Simulation summary

bare W(110), reaction Hf(MeCp)2Me2 → C14H19Hf* + H* (by C-H scission; Hf(MeCp)2Me2 = dimethylbis(methylcyclopentadienyl)hafnium) at a full inhibitor layer of acetic acid (bound by AcOH → C2H3O2* + ½ H2; 7.4 per nm²), 1.48 nm² cell, gas at 10 Pa by transition-state theory on optB88-vdW//r²SCAN+rVV10 (remark: not checked against measurements; from a constrained structure, not a true saddle; its electronic state is in doubt; the final products' energy is unknown; the inhibitors move aside, over an unknown barrier; with estimated vibrations) -> log10 of the net rate per site in s⁻¹ at 150 °C, ignoring competing reactions -52.5, log10 of the net rate per site in s⁻¹ at 250 °C, ignoring competing reactions -43.1, log10 of the net rate per site in s⁻¹ at 350 °C, ignoring competing reactions -36.7
bare Cu(111), reaction [C5H4N]* + Ru(PhEt)(Et-chd) → [C5H4N]Ru(PhEt)* + Et-chd (Ru(PhEt)(Et-chd) = (1-ethyl-1,4-cyclohexadiene)(ethylbenzene)ruthenium) at a full inhibitor layer of pyridine (bound by pyridine → C5H4N* + ½ H2; 4.7 per nm²), 1.48 nm² cell, gas at 10 Pa by transition-state theory on r²SCAN+rVV10 (remark: not checked against measurements; a surface atom is drawn up, over an unknown barrier; from a constrained structure, not a true saddle; the final products' energy is unknown; with estimated vibrations) -> log10 of the net rate per site in s⁻¹ at 150 °C, ignoring competing reactions -36.8, log10 of the net rate per site in s⁻¹ at 250 °C, ignoring competing reactions -29.7, log10 of the net rate per site in s⁻¹ at 350 °C, ignoring competing reactions -24.8
amorphous MoO3 with 4.1 OH per nm² (a model of molybdenum's native oxide), reaction O-H* + HfCl4 → O-HfCl3* + HCl at a full inhibitor layer of pyridine (bound by pyridine → C5H4N* + H*; 2.0 per nm²), 1.46 nm² cell, gas at 10 Pa by transition-state theory on HSE06-D3(BJ)//r²SCAN+rVV10 (remark: not checked against measurements; a structure isn't fully relaxed; from a constrained structure, not a true saddle; its electronic state is in doubt; one patch of a glass that a learned potential made; with estimated vibrations) -> log10 of the net rate per site in s⁻¹ at 150 °C, ignoring competing reactions -1.1, log10 of the net rate per site in s⁻¹ at 250 °C, ignoring competing reactions 1.6, log10 of the net rate per site in s⁻¹ at 350 °C, ignoring competing reactions 3.4
hydroxylated (0001) surface of wurtzite ZnO with 5.6 bridging OH groups per nm², reaction O-H* + MoCl5 → O-MoCl4* + HCl, 1.08 nm² supercell, gas pressure 10 Pa by transition-state theory on r²SCAN+rVV10 (remark: this method missed its lab check on sticking probabilities; a higher saddle may lie on the way; includes a rearrangement of the surface; the polar slab has an unscreened field; the saddle may be that of another motion; with estimated vibrations) -> log10 of the net rate per site in s⁻¹ at 150 °C, ignoring competing reactions -6.0, log10 of the net rate per site in s⁻¹ at 250 °C, ignoring competing reactions -2.3, log10 of the net rate per site in s⁻¹ at 350 °C, ignoring competing reactions 0.2, log10 of the net rate per site in s⁻¹ at 450 °C, ignoring competing reactions 2.0
clean (0001) facet of Ru, reaction RuO4 → RuO4* (between the inhibitors) at a full inhibitor layer of butanoic acid (bound by nPrCOOH → C4H7O2* + ½ H2; 6.3 per nm²), 1.57 nm² supercell, gas pressure 10 Pa by transition-state theory on optB88-vdW//r²SCAN+rVV10 (remark: not checked against measurements; from a constrained structure, not a true saddle; the adsorbed precursor is ionized, so this holds only at about one per cell; the inhibitors move aside, over an unknown barrier; the top may be a constrained point on the way into the layer; with estimated vibrations) -> log10 of the net rate per site in s⁻¹ at 150 °C, ignoring competing reactions -21.4, log10 of the net rate per site in s⁻¹ at 250 °C, ignoring competing reactions -17.2, log10 of the net rate per site in s⁻¹ at 350 °C, ignoring competing reactions -14.3
a-Al2O3 (7.2 OH/nm²), reaction GaCl3 → GaCl2* + Cl* at a full inhibitor layer of aniline (bound by aniline + OH* → C6H6N* + H2O; 4.5 per nm²), less one molecule per cell,, 1.11 nm² supercell, gas pressure 10 Pa by transition-state theory on r²SCAN+rVV10 (remark: not checked against measurements; from a constrained structure, not a true saddle; one patch of a glass that a learned potential made; the product can fall back, so it assumes a further step that takes 1 s; the slab has a lower form; the top may be a constrained point on the way into the layer; with estimated vibrations) -> log10 of the net rate per site in s⁻¹ at 150 °C, ignoring competing reactions 2.1, log10 of the net rate per site in s⁻¹ at 250 °C, ignoring competing reactions -0.1, log10 of the net rate per site in s⁻¹ at 350 °C, ignoring competing reactions -2.2
a-HfO2 (6.7 OH/nm²), reaction HfCl4 → HfCl4* (between the inhibitors) at a full inhibitor layer of pinacolborane (bound by HBpin + H* → BC6H12O2* + H2; 3.3 per nm²), less one molecule per cell,, 1.19 nm² supercell, gas pressure 10 Pa by transition-state theory on optB88-vdW//r²SCAN+rVV10 (remark: not checked against measurements; from a constrained structure, not a true saddle; one patch of a glass that a learned potential made; the product can fall back, so it assumes a further step that takes 1 s; the top may be a constrained point on the way into the layer; with estimated vibrations) -> log10 of the net rate per site in s⁻¹ at 150 °C, ignoring competing reactions 4.2, log10 of the net rate per site in s⁻¹ at 250 °C, ignoring competing reactions 2.6, log10 of the net rate per site in s⁻¹ at 350 °C, ignoring competing reactions 0.1
a-SiO2 (4.1 OH/nm²), reaction O-H* + TiI4 → O-TiI3* + HI at a full inhibitor layer of (dimethylamino)trimethylsilane (bound by SiMe3(NMe2) + H* → SiC3H9* + C2H7N; 2.8 per nm²), less one molecule per cell,, 1.45 nm² supercell, gas pressure 10 Pa by transition-state theory on HSE06-D3(BJ)//r²SCAN+rVV10 (remark: not checked against measurements; one patch of a glass that a learned potential made; the slab has a lower form; with estimated vibrations) -> log10 of the net rate per site in s⁻¹ at 250 °C, ignoring competing reactions -1.0, log10 of the net rate per site in s⁻¹ at 400 °C, ignoring competing reactions -1.0, log10 of the net rate per site in s⁻¹ at 550 °C, ignoring competing reactions -0.9
native oxide of Co metal (wurtzite CoO(0001) model, 5.7 bridging OH groups per nm²), reaction Ru(tmm)(CO)3 → C7H5O3Ru* + H* (by C-H scission, and then H2O leaves to the gas; Ru(tmm)(CO)3 = tricarbonyl(trimethylenemethane)ruthenium) at a full inhibitor layer of aniline (bound by aniline + OH* → C6H6N* + H2O; 3.6 per nm²), 1.40 nm² supercell, gas pressure 10 Pa by transition-state theory on rev-vdW-DF2//r²SCAN+rVV10 (remark: not checked against measurements; an upper limit; assumes that the by-product leaves freely; from a constrained structure, not a true saddle; other bonds change too; the final products' energy is unknown; the product isn't quite the equation's; this method nearly closes the oxide's gap; with estimated vibrations) -> log10 of the net rate per site in s⁻¹ at 150 °C, ignoring competing reactions -15.9, log10 of the net rate per site in s⁻¹ at 250 °C, ignoring competing reactions -13.0, log10 of the net rate per site in s⁻¹ at 350 °C, ignoring competing reactions -11.0
amorphous WO3 surface bearing 4.1 OH groups per square nanometer, a model of the native oxide on W metal, reaction O-H* + MoCl5 → O-MoCl4* + HCl at a full inhibitor layer of ethanol (bound by EtOH + OH* → C2H5O* + H2O; 3.4 per nm²), less one molecule per cell,, 1.46 nm² supercell, gas pressure 10 Pa by transition-state theory on r²SCAN+rVV10 (remark: not checked against measurements; a lower path may exist; from a constrained structure, not a true saddle; one patch of a glass that a learned potential made; the products lie above the transition state; with estimated vibrations) -> log10 of the net rate per site in s⁻¹ at 250 °C, ignoring competing reactions -4.2, log10 of the net rate per site in s⁻¹ at 400 °C, ignoring competing reactions -2.7, log10 of the net rate per site in s⁻¹ at 550 °C, ignoring competing reactions -1.9
Si0.5Ge0.5(100) terminated with OH on the Si atom and H on the Ge atom of every dimer, on alternate sides of the row, reaction MoO2Cl2 → MoO2Cl* + Cl* (opening one of the surface's Si-Ge bonds), 1.22 nm² supercell, gas pressure 10 Pa by transition-state theory on HSE06-D3(BJ)//r²SCAN+rVV10 (remark: r2SCAN+rVV10 missed its lab check on sticking probabilities; a lower, reacted state exists; a structure isn't fully relaxed; its electronic state is in doubt; one random arrangement of the alloy; other bonds change too; the product can fall back, so it assumes a further step that takes 1 s; with estimated vibrations) -> log10 of the net rate per site in s⁻¹ at 150 °C, ignoring competing reactions -1.6, log10 of the net rate per site in s⁻¹ at 250 °C, ignoring competing reactions -4.0, log10 of the net rate per site in s⁻¹ at 350 °C, ignoring competing reactions -5.6, log10 of the net rate per site in s⁻¹ at 450 °C, ignoring competing reactions -6.7
clean (110) facet of Mo, reaction AlCl3 → AlCl2* + Cl* at a full inhibitor layer of (dimethylamino)trimethylsilane (bound by SiMe3(NMe2) → SiC5H14N* + ½ H2; 2.0 per nm²), 1.54 nm² supercell, gas pressure 10 Pa by transition-state theory on optB88-vdW//r²SCAN+rVV10 (remark: not checked against measurements; a higher saddle may lie on the way; other bonds change too; the inhibitors move aside, over an unknown barrier; with estimated vibrations) -> log10 of the net rate per site in s⁻¹ at 150 °C, ignoring competing reactions 4.3, log10 of the net rate per site in s⁻¹ at 250 °C, ignoring competing reactions 4.3, log10 of the net rate per site in s⁻¹ at 350 °C, ignoring competing reactions 4.2
Si(100)-(2×1), with one H on each dimer atom, reaction Si-H* + Ru(acac)2(CO)2 → Si-Ru(acac)(CO)2* + Hacac (Ru(acac)2(CO)2 = bis(acetylacetonato)dicarbonylruthenium), 2.36 nm² cell, gas at 10 Pa by transition-state theory on HSE06-D3(BJ)//r²SCAN+rVV10 (remark: r2SCAN+rVV10 missed its lab check on sticking probabilities; the saddle may be that of another motion) -> log10 of the net rate per site in s⁻¹ at 150 °C, ignoring competing reactions -12.6, log10 of the net rate per site in s⁻¹ at 250 °C, ignoring competing reactions -10.6, log10 of the net rate per site in s⁻¹ at 350 °C, ignoring competing reactions -9.2, log10 of the net rate per site in s⁻¹ at 450 °C, ignoring competing reactions -8.1
model ruthenium native oxide, disordered RuO2 on Ru(0001), OH density 3.8 per nm², reaction Ru(EtCp)2 → C14H17Ru* + H* (by C-H scission; Ru(EtCp)2 = bis(ethylcyclopentadienyl)ruthenium), 1.57 nm² supercell, gas pressure 10 Pa by transition-state theory on optB88-vdW//r²SCAN+rVV10 (remark: r2SCAN+rVV10 missed its lab check on sticking probabilities; a by-product's leaving isn't counted; an approximate top, which may be no true saddle; its electronic state is in doubt; one patch of a glass that a learned potential made; the product can fall back, so it assumes a further step that takes 1 s) -> log10 of the net rate per site in s⁻¹ at 150 °C, ignoring competing reactions 4.1, log10 of the net rate per site in s⁻¹ at 250 °C, ignoring competing reactions 3.1, log10 of the net rate per site in s⁻¹ at 350 °C, ignoring competing reactions 0.3, log10 of the net rate per site in s⁻¹ at 450 °C, ignoring competing reactions -1.7
AlN(0001), with NH2 on three in four of the top Al atoms and NH3 on the rest, carrying the product of RuCpEt(CO)2 → Ru(C5H5)Et(CO)* + CO, reaction Ru(C5H5)Et(CO)* + H2 → RuHEt(CO)* + CpH, 1.00 nm² supercell, gas pressure 10 Pa by transition-state theory on rev-vdW-DF2//r²SCAN+rVV10 (remark: not checked against measurements; other bonds change too; the polar slab has an unscreened field; the precursor's own reaction is doubtful; with estimated vibrations) -> log10 of the net rate per site in s⁻¹ at 150 °C, ignoring competing reactions -7.5, log10 of the net rate per site in s⁻¹ at 250 °C, ignoring competing reactions -5.4, log10 of the net rate per site in s⁻¹ at 350 °C, ignoring competing reactions -4.0, log10 of the net rate per site in s⁻¹ at 450 °C, ignoring competing reactions -3.1
bare cubic TaN(100), distorted, reaction [C2H5O]* + HfCl4 → Cl* + [C2H5O]HfCl3 at a full inhibitor layer of ethanol (bound by EtOH → C2H5O* + ½ H2; 7.8 per nm²), 1.54 nm² supercell, gas pressure 10 Pa by transition-state theory on rev-vdW-DF2//r²SCAN+rVV10 (remark: not checked against measurements; a structure isn't fully relaxed; from a constrained structure, not a true saddle; its electronic state is in doubt; the final products' energy is unknown; the ideal slab's distortion is peculiar to this cell; with estimated vibrations) -> log10 of the net rate per site in s⁻¹ at 150 °C, ignoring competing reactions -57.6, log10 of the net rate per site in s⁻¹ at 250 °C, ignoring competing reactions -46.8, log10 of the net rate per site in s⁻¹ at 350 °C, ignoring competing reactions -39.5
hydroxyl-covered hexagonal La2O3(0001) (OH coverage 10.0 nm⁻²), reaction O-H* + HfCl4 → O-HfCl3* + HCl at a full inhibitor layer of butanethiol (bound by BuSH + OH* → C4H9S* + H2O; 5.8 per nm²), less one molecule per cell,, 1.20 nm² supercell, gas pressure 10 Pa by transition-state theory on ωB97M-V//r²SCAN+rVV10 (remark: not checked against measurements; from a constrained structure, not a true saddle; the separated products may be too high; the slab has a lower form; the surface has many forms, and lower ones may exist; the true top may be higher; with estimated vibrations) -> log10 of the net rate per site in s⁻¹ at 150 °C, ignoring competing reactions -0.2, log10 of the net rate per site in s⁻¹ at 250 °C, ignoring competing reactions -0.2, log10 of the net rate per site in s⁻¹ at 350 °C, ignoring competing reactions -0.2
bare Co(0001), reaction Ru(tmm)(CO)3 → Ru(tmm)(CO)3* (between the inhibitors; Ru(tmm)(CO)3 = tricarbonyl(trimethylenemethane)ruthenium) at a full inhibitor layer of trimethoxy(propyl)silane (bound by Si(nPr)(OMe)3 → SiC6H15O3* + ½ H2; 1.4 per nm²), 1.47 nm² cell, gas at 10 Pa by transition-state theory on optB88-vdW//r²SCAN+rVV10 (remark: not checked against measurements; from a constrained structure, not a true saddle; the top may be a constrained point on the way into the layer; with estimated vibrations) -> log10 of the net rate per site in s⁻¹ at 150 °C, ignoring competing reactions -0.3, log10 of the net rate per site in s⁻¹ at 250 °C, ignoring competing reactions -0.4, log10 of the net rate per site in s⁻¹ at 350 °C, ignoring competing reactions -0.4
pristine TiN(100), reaction Ru(EtCp)2 → C14H17Ru* + H* (by C-H scission, on the surface's metal atoms; Ru(EtCp)2 = bis(ethylcyclopentadienyl)ruthenium) at a full inhibitor layer of methanesulfonic acid (bound by MeSO3H → CH3SO3* + ½ H2; 5.6 per nm²), 1.78 nm² supercell, gas pressure 10 Pa by transition-state theory on rev-vdW-DF2//r²SCAN+rVV10 (remark: not checked against measurements; a surface atom is drawn up, over an unknown barrier; from a constrained structure, not a true saddle; its electronic state is in doubt; the final products' energy is unknown; with estimated vibrations) -> log10 of the net rate per site in s⁻¹ at 150 °C, ignoring competing reactions -74.3, log10 of the net rate per site in s⁻¹ at 250 °C, ignoring competing reactions -60.3, log10 of the net rate per site in s⁻¹ at 350 °C, ignoring competing reactions -50.7
Cu2O(100) with 5.6 bridging OH per nm² (a model of copper's native oxide), carrying the product of Ru(cymene)(chd) → C16H21Ru* + H* (by C-H scission, and then H2O leaves to the gas, taking the surface's OH with it), reaction Ru(cymene)(C6H7)* + H2 → Ru(C6H7)(H2)* + cymene (with the co-reactant's H-H bond parted), 1.43 nm² cell, gas at 10 Pa by transition-state theory on HSE06-D3(BJ)//r²SCAN+rVV10 (remark: not checked against measurements; a lower path may exist; crowded by its periodic images; from a constrained structure, not a true saddle; the precursor's own reaction is doubtful; with estimated vibrations) -> log10 of the net rate per site in s⁻¹ at 150 °C, ignoring competing reactions -15.7, log10 of the net rate per site in s⁻¹ at 250 °C, ignoring competing reactions -11.9, log10 of the net rate per site in s⁻¹ at 350 °C, ignoring competing reactions -9.4, log10 of the net rate per site in s⁻¹ at 450 °C, ignoring competing reactions -7.5
amorphous Si3N4 with 4.3 NH2 and 4.3 NH per nm², carrying the product of CoCp(CO)2 → Co(C5H5)(CO)* + CO, reaction Co(C5H5)(CO)* + H2 → Co(C5H5)(CO)(H2) (which leaves the surface, with the co-reactant's H-H bond parted), 1.16 nm² supercell, gas pressure 10 Pa by transition-state theory on HSE06-D3(BJ)//r²SCAN+rVV10 (remark: not checked against measurements; a lower path may exist; a spin crossing wasn't calculated; a structure isn't fully relaxed; its edge-sharing tetrahedra may be unusually reactive; its electronic state is in doubt; one patch of a glass that a learned potential made; the precursor's own reaction is doubtful; the slab has a lower form) -> log10 of the net rate per site in s⁻¹ at 150 °C, ignoring competing reactions -4.1, log10 of the net rate per site in s⁻¹ at 250 °C, ignoring competing reactions -2.5, log10 of the net rate per site in s⁻¹ at 350 °C, ignoring competing reactions -1.3, log10 of the net rate per site in s⁻¹ at 450 °C, ignoring competing reactions -0.5
clean (111) facet of Ir, reaction MoO2Cl2 → MoO2Cl* + Cl* at a full inhibitor layer of aniline (bound by aniline → aniline*; 1.3 per nm²), less one molecule per cell,, 1.59 nm² supercell, gas pressure 10 Pa by transition-state theory on optB88-vdW//r²SCAN+rVV10 (remark: not checked against measurements; an unconfirmed saddle; the product can fall back, so it assumes a further step that takes 1 s; with estimated vibrations) -> log10 of the net rate per site in s⁻¹ at 250 °C, ignoring competing reactions 1.6, log10 of the net rate per site in s⁻¹ at 400 °C, ignoring competing reactions 1.3, log10 of the net rate per site in s⁻¹ at 550 °C, ignoring competing reactions -0.2